DFT results

According to PET-OMat-S (machine-learned potential), the Pd-Cu-Ag-In compound PdCu4Ag2In2 [C2/m, #12] has a shear modulus (VRH average) of 22.91 GPa, a Young's modulus (Voigt–Reuss–Hill average) of 64.02 GPa, a νH of 0.397, a longitudinal wave velocity of the polycrystalline aggregate of 3.770 km/s, a vt (polycrystal) of 1.556 km/s and a Debye temperature from elastic wave velocities of 209.3 K. At the rigid-ion Morse (force field) level, Mg3MnO4 [Cmmm] shows a shear modulus (VRH average) of 93.44 GPa, a Young's modulus (Voigt–Reuss–Hill average) of 233.9 GPa, a νH of 0.252, a longitudinal wave velocity of the polycrystalline aggregate of 8.352 km/s, a vt (polycrystal) of 4.813 km/s and a Debye temperature from elastic wave velocities of 741.7 K. At the PET-OMat-S (machine-learned potential) level, the niobium gallium carbide Nb5Ga2C3 [R-3m, #166] shows a shear modulus (VRH average) of 104.4 GPa, a Young's modulus (Voigt–Reuss–Hill average) of 263.9 GPa, an elastic stiffness c11 of 312.0 GPa, an elastic stiffness c12 of 102.6 GPa, an elastic stiffness c13 of 142.0 GPa and an elastic stiffness c33 of 279.5 GPa. At the PBEsol level, NiPbCl6 [R-3] shows a shear modulus (VRH average) of 11.14 GPa, a Young's modulus (Voigt–Reuss–Hill average) of 29.61 GPa, an elastic stiffness c11 of 42.18 GPa, an elastic stiffness c12 of 17.32 GPa and an elastic stiffness c13 of 23.20 GPa. According to PET-OMat-S (machine-learned potential), the Li-Y-Ni-Sn compound LiYNiSn [F-43m, #216] has a shear modulus (VRH average) of 54.11 GPa, a Young's modulus (Voigt–Reuss–Hill average) of 132.9 GPa, an elastic stiffness c11 of 146.1 GPa, an elastic stiffness c12 of 49.27 GPa, an elastic stiffness c44 of 58.27 GPa and a νH of 0.228. According to PET-OMat-S (machine-learned potential), the Ti-Cr-Rh compound Ti2CrRh [P4/mmm, #123] has a shear modulus (VRH average) of 66.89 GPa, a Young's modulus (Voigt–Reuss–Hill average) of 176.8 GPa, an elastic stiffness c11 of 254.2 GPa, an elastic stiffness c12 of 127.7 GPa, an elastic stiffness c13 of 110.5 GPa and an elastic stiffness c33 of 281.3 GPa. According to SevenNet-l3i5 (machine-learned potential), Hf3TiC2Te2 [P-3m1] has a shear modulus (VRH average) of 45.95 GPa, a Young's modulus (Voigt–Reuss–Hill average) of 124.9 GPa, an elastic stiffness c11 of 221.2 GPa, an elastic stiffness c12 of 110.0 GPa, an elastic stiffness c13 of 117.2 GPa and an elastic stiffness c33 of 203.8 GPa. According to MACE-MPA-0 (machine-learned potential), the cobalt nickel aluminum germanide Co3Ni3Al5Ge [Cmm2, #35] has a shear modulus (VRH average) of 76.59 GPa, a Young's modulus (Voigt–Reuss–Hill average) of 200.9 GPa, a νH of 0.311, a longitudinal wave velocity of the polycrystalline aggregate of 6.540 km/s, a vt (polycrystal) of 3.422 km/s and a Debye temperature from elastic wave velocities of 499.8 K.